DFT results

Bi11Sb (space group Cm, No. 8) by r2SCAN+rVV10 => modulus of rigidity 16.8 GPa, Young's modulus E 43.4 GPa, Poisson ratio 0.29, crystal density 9.54 g/cc, bulk modulus B 31.5 GPa, elastic anisotropy index Aᵁ 2.2